Computed values

According to HSE, V_Nb^{0} in half-Heusler NbIrGe (24-atom cell, μi = μi(pure element)) (remark: doubtful: it includes the strain energy of another functional's geometry) has a formation energy of 5.34 eV. At the r²SCAN+SOC level, Nb substituting for Zr in HfZrCGe in P-6m2 (1 in 8) shows an average DOS within approximately ±0.4 eV of the Fermi level of 0.365 states/eV per atom. At the r²SCANh level, HgZn2STe2 in P3m1, no. 156 shows a theoretical largest energy gap near the Fermi level of 0.568 eV and a theoretical E_LUMO − E_HOMO of 0.568 eV. At the HSE level, Se_S in a sheet of InBiS (1-in-12 replacement) shows an IP of 5.16 eV. At the DFT-LDA level, Ag3PS3 in R3c shows a conduction-band effective mass of 0.44 m_e. According to PBEsol+SOC, the MoCo2(001) surface in Cmcm, no. 63 (4.1 Å thick film) has an E_vac − EF of 4.91 eV. According to SevenNet-0 (machine-learned potential), V_W^{0} (site 6 of 6) in ZrTaW14 in Cmmm, no. 65 (32-atom cell, μi = μi(pure element)) has a formation energy of 2.51 eV. According to PBEsol+DMFT, Cs2MnF2Cl4 in I4/mmm has a largest local d moment surviving at long times in the paramagnet of 3.143 Bohr magnetons and a highest instantaneous on-site magnetic moment of the d electrons of 3.333 Bohr magnetons.